Simulation summary

Task: estimate the r2SCAN+SOC result for CrMoF$_{6}$ in R$\bar{3}$.
Answer: anisotropy constant K -0.27 MJ/m³ and MCA energy -0.087 meV per magnetic atom

Q: What does r2SCAN+SOC give for FePd$_{3}$Al$_{4}$ in P4/mmm?
A: The anisotropy constant K is 0.099 MJ/m³ and the MCA energy is 0.067 meV per magnetic atom.

Q: What does r2SCAN+SOC give for CoNi$_{2}$RhIr in P2$_{1}$/m?
A: The anisotropy constant K is 3.12 MJ/m³, the MCA energy is 0.40 meV per magnetic atom and the anisotropy field is 8.7 T.

Task: estimate the r2SCAN+SOC result for Zr3Fe8Al in R3m.
Answer: anisotropy constant K -0.11 MJ/m³ and MCA energy -0.014 meV per magnetic atom

Q: What does r2SCAN+SOC give for Cr$_{2}$FeB$_{2}$ in Immm?
A: The anisotropy constant K is 0.083 MJ/m³ and the MCA energy is 0.0077 meV per magnetic atom.

Q: What does r2SCAN+SOC give for Sc2Co2Ga3 in C2/m?
A: The anisotropy constant K is 0.010 MJ/m³ and the MCA energy is 0.0034 meV per magnetic atom.

Q: What does r2SCAN+SOC give for MnFe5 in Cmmm?
A: The anisotropy constant K is 0.16 MJ/m³, the MCA energy is 0.012 meV per magnetic atom, the anisotropy field is 0.15 T, the magnetic hardness parameter is 0.17 and the theoretical maximum energy product is 299 kJ/m³.

Q: What does r2SCAN+SOC give for Fe$_{2}$As$_{3}$ in R$\bar{3}$c?
A: The anisotropy constant K is -0.75 MJ/m³ and the MCA energy is -0.19 meV per magnetic atom.

Task: estimate the r2SCAN+SOC result for Fe$_{6}$Rh$_{5}$Pt in P2/m.
Answer: anisotropy constant K 0.027 MJ/m³ and MCA energy 0.0045 meV per magnetic atom

Task: estimate the r2SCAN+SOC result for TaNi$_{8}$ in I4/mmm.
Answer: anisotropy constant K 0.056 MJ/m³ and MCA energy 0.0044 meV per magnetic atom

Q: What does r2SCAN+SOC give for LaZr$_{2}$Fe$_{9}$ in R$\bar{3}$m?
A: The anisotropy constant K is 0.35 MJ/m³ and the MCA energy is 0.045 meV per magnetic atom.

Task: estimate the r2SCAN+SOC result for BaFe$_{2}$C$_{2}$ in I4/mmm.
Answer: anisotropy constant K 1.51 MJ/m³ and MCA energy 0.33 meV per magnetic atom

Task: estimate the r2SCAN+SOC result for FeNi$_{6}$Pt in P$\bar{6}$m2.
Answer: anisotropy constant K 0.54 MJ/m³, MCA energy 0.044 meV per magnetic atom, anisotropy field 1.3 T, magnetic hardness parameter 0.80 and theoretical maximum energy product 212 kJ/m³

Task: estimate the r2SCAN+SOC result for CrNi$_{4}$ in I4/m.
Answer: anisotropy constant K -0.52 MJ/m³ and MCA energy -0.17 meV per magnetic atom

Task: estimate the r2SCAN+SOC result for TaV$_{2}$Sb in Ama2.
Answer: anisotropy constant K 0.036 MJ/m³ and MCA energy 0.015 meV per magnetic atom

Q: What does r2SCAN+SOC give for CoNi$_{2}$CuN in P4/mmm?
A: The anisotropy constant K is 1.56 MJ/m³, the MCA energy is 0.50 meV per magnetic atom, the anisotropy field is 7.6 T, the magnetic hardness parameter is 2.70 and the theoretical maximum energy product is 54 kJ/m³.

Task: estimate the r2SCAN+SOC result for MnNi$_{14}$Ge in P4/mmm.
Answer: anisotropy constant K -0.18 MJ/m³ and MCA energy -0.013 meV per magnetic atom

Q: What does r2SCAN+SOC give for Sc$_{2}$CoNi in P4/mmm?
A: The anisotropy constant K is -0.0095 MJ/m³ and the MCA energy is -0.0037 meV per magnetic atom.

Task: estimate the r2SCAN+SOC result for La$_{3}$Co$_{4}$Ga$_{4}$ in I$\bar{4}$3m.
Answer: anisotropy constant K 0.11 MJ/m³ and MCA energy 0.035 meV per magnetic atom

Task: estimate the r2SCAN+SOC result for InVF$_{6}$ in P$\bar{3}$1c.
Answer: anisotropy constant K -0.22 MJ/m³ and MCA energy -0.14 meV per magnetic atom

Task: estimate the r2SCAN+SOC result for Eu2H3Cl in P-3m1.
Answer: anisotropy constant K -2.75 MJ/m³ and MCA energy -0.81 meV per magnetic atom

Q: What does r2SCAN+SOC give for FeZn2Ga in I4/mmm?
A: The anisotropy constant K is 0.23 MJ/m³ and the MCA energy is 0.075 meV per magnetic atom.

Q: What does r2SCAN+SOC give for V5Mn4Rh in P4/mmm?
A: The anisotropy constant K is 0.024 MJ/m³ and the MCA energy is 0.0022 meV per magnetic atom.

Task: estimate the r2SCAN+SOC result for CrRh$_{3}$Ir$_{2}$ in P2$_{1}$/m.
Answer: anisotropy constant K 2.47 MJ/m³ and MCA energy 1.3 meV per magnetic atom